First-principles data

r2SCAN predicts that cubic trilithium antimonide (Li3Sb) (Fm-3m) (remark: the crystal is unstable) has an oxidative stability limit versus lithium of 0.93 V. r2SCAN predicts that hexagonal lithium chloride (LiCl) (P63mc) has an oxidative stability limit versus lithium of 4.14 V, a reduction limit V_red (vs. Li) of 0.00 V, a first-step Li extraction capacity of 632 mAh/g and a specific capacity for the first step of reduction by lithium of 0 mAh/g. r2SCAN predicts that monoclinic lithium metahafnate (Li2HfO3) (C2/c) has an oxidative stability limit versus lithium of 3.32 V, a reduction limit V_red (vs. Li) of 0.16 V, a first-step Li extraction capacity of 223 mAh/g and a specific capacity for the first step of reduction by lithium of 61 mAh/g.